First-principles data

| compound | symmetry | case | theory | result |
|---|---|---|---|---|
| zirconium aluminum nitride Zr4AlN2 | Cmcm, No. 63 | - | DFT-r2SCAN | bulk resistivity times mean free path along the axis where the product is largest 45.0 ×10⁻¹⁶ Ω m² |
| titanium vanadium oxide Ti3V5O16 | Cm, No. 8 | - | r2SCAN+U | me* along b 1.8 mₑ |
| cesium potassium silver sulfide CsK2AgS2 | Pnnm, No. 58 | - | r2SCAN+rVV10 | mean atomic volume 31 Å³ per atom |
| ordered CuIn0.5Ga1.5 | P-4m2, No. 115 | - | DFT-r2SCAN | wavelength of the dip in R(λ) 690 nm; reflectivity at the dip 57 % |
| Cs2TlSbCl6 | Fm-3m, No. 225 | - | r2SCAN+rVV10 | valence-band separation Ev1 − Ev2 2.90 eV |
| lanthanum magnesium palladium phosphide LaMgPd2P2 | P-3m1, No. 164 | - | DFT-r2SCAN | imaginary dielectric function ε2 (interband only) at 3 eV 9.5; imaginary dielectric function ε2 (interband only) at 5 eV 8.2 |
| strontium palladium platinum silicide Sr2Pd3PtSi4 | P-4m2, No. 115 | - | DFT-r2SCAN | bulk modulus B 103 GPa |
| potassium copper cobalt bromide KCuCoBr5 | C2/c, No. 15 | - | r2SCAN+U+rVV10 | hole effective mass at 19 degrees from the crystallographic c direction 7.2 mₑ; hole mass 19° off the bc-plane normal 12 mₑ; hole mass along the b-axis 25 mₑ |
| Pt-Zn-Ga compound Pt2ZnGa | P4/mmm, No. 123 | - | DFT-r2SCAN | reflectance at 450 nm 45 %; reflectance at 550 nm 45 %; reflectance at 633 nm 55 %; reflectance at 650 nm 56 % |
| ordered Hf0.5Zr0.5O2 | P-1, No. 2 | - | DFT-r2SCAN | bulk-to-shear modulus ratio 2.03; longitudinal speed of sound 6.43 km/s; transverse elastic wave velocity vt 3.51 km/s; Debye velocity 3.91 km/s; Debye temperature θD 514 K; minimum lattice contribution to the thermal conductivity 1.5 W/(m K) |
| yttrium silver bismuth selenide YAg2BiSe4 | P2/m, No. 10 | - | DFT-r2SCAN | 4p orbital population per Se atom (occupied states) 4.8; band center ε_4p − E_VBM of occupied Se states -2.89 eV |
| SrB5O7F3 | Cmc2_1, No. 36 | - | DFT-r2SCAN | NN B–O separation 1.36 Å; NN B–F separation 1.42 Å; NN Sr–F separation 2.43 Å |
| AcHBrCl | R3m, No. 160 | - | r2SCAN+rVV10 | hole effective mass in the ab plane 2.7 mₑ; effective mass of holes in the c direction 4.0 mₑ |
| rubidium calcium fluoride Rb4CaF6 | R-3c, No. 167 | - | DFT-r2SCAN | main component Vzz of the EFG tensor at Ca 0.057 ×10²¹ V/m²; quadrupole asymmetry parameter for calcium 0.00; Ca NQCC (absolute value) 0.056 MHz; highest nuclear quadrupole resonance frequency of calcium 0.012 MHz; main component Vzz of the EFG tensor at F -0.66 ×10²¹ V/m²; quadrupole asymmetry parameter for fluorine 0.46 |
| delafossite palladium cobalt oxide | R-3m, No. 166 | - | r2SCAN+U | absorption cross section per unit volume of a small sphere in water from 400 to 700 nm 15 μm²/μm³; absorption cross section per unit volume of a small sphere in water from 700 to 1350 nm 9.0 μm²/μm³ |
| sodium actinium manganese oxide NaAc3Mn2O9 | P-3m1, No. 164 | - | r2SCAN+U | net magnetization 0.0 μ_B/atom |
| Ni-Pt-Zn compound Ni15PtZn4 | P4/mmm, No. 123 | - | DFT-r2SCAN | DOS(EF) (with SOC) 0.78 per eV per atom; atomization energy per atom with SOC 4.08 eV atom⁻¹ |
| ordered Cs0.25Na0.5Li0.25H | Cmcm, No. 63 | - | DFT-r2SCAN | mh* along a 1.5 mₑ; effective mass of holes in the c direction 1.9 mₑ; hole mass along the b-axis 2.1 mₑ |
| Ca-Hg compound Ca3Hg2 | P4/mbm, No. 127 | - | DFT-r2SCAN | 11 component of the elastic stiffness tensor in Voigt notation 45.4 GPa; 12 component of the elastic stiffness tensor in Voigt notation 28.3 GPa; 13 component of the elastic stiffness tensor in Voigt notation 30.6 GPa; 33 component of the elastic stiffness tensor in Voigt notation 40.0 GPa; 44 component of the elastic stiffness tensor in Voigt notation 20.4 GPa; 66 component of the elastic stiffness tensor in Voigt notation 8.4 GPa |
| strontium terbium sulfide SrTb2S4 | Pnma, No. 62 | - | DFT-r2SCAN | mh* along a 0.52 mₑ; effective mass of holes in the c direction 1.4 mₑ; hole mass along the b-axis 2.5 mₑ |
| Ru-Ir compound RuIr5 | P4/mmm, No. 123 | 99Ru Mössbauer effect | DFT-r2SCAN | Ru Mössbauer shift δ (w.r.t. Ru metal) -0.12 mm/s; e²qQ for Ru -0.08 mm/s; main component Vzz of the EFG tensor at Ru -1.04 ×10²¹ V/m²; quadrupole asymmetry parameter for ruthenium 0.00 |
| yttrium hafnium copper germanide Y2HfCu4Ge4 | Immm, No. 71 | - | DFT-r2SCAN | plasma frequency ωp 3.39 eV; rms band velocity at the Fermi level 5.27 ×10⁵ m/s; λ × ρ0 25.3 ×10⁻¹⁶ Ω m²; minimum plasma frequency 2.57 eV; Drude plasma energy (maximum over directions) 3.86 eV; resistivity × MFP along the best axis 21.9 ×10⁻¹⁶ Ω m² |
| Pu-Au-Bi compound PuAuBi2 | P4/nmm, No. 129 | - | r2SCAN+rVV10 | L* (CIELAB colour) 81; CIELAB red-green coordinate a* -1; b* coordinate in CIELAB colour space 1; chroma in the CIE L*a*b* colour space 1 |
| thallium manganese tin selenide Tl2MnSnSe4 | I-42m, No. 121 | - | r2SCAN+rVV10 | hole effective mass in the ab plane 0.44 mₑ; effective mass of holes in the c direction 2.5 mₑ |